{"formula": "Ti3SiN", "sg": "Cmcm", "case": "interstitial Cd", "xc": "r²SCAN", "ΔV on adding one Cd atom [Å^3]": 28.4, "change in the cell's net magnetic moment due to a single cadmium interstitial [Bohr magnetons]": 0.00}
{"formula": "Be1 Hg3 Se4", "sg": "#121", "case": "Cd interstitial defect", "xc": "r²SCAN+rVV10", "remark": "with one Hg atom pushed out of its site", "ΔV on adding one Cd atom [Å^3]": 26.5}
{"formula": "Ca3Pd4Bi8", "sg": "Pbam", "case": "interstitial Cd", "xc": "r²SCAN+rVV10", "remark": "with one Pd atom pushed out of its site", "ΔV on adding one Cd atom [Å^3]": 31.7}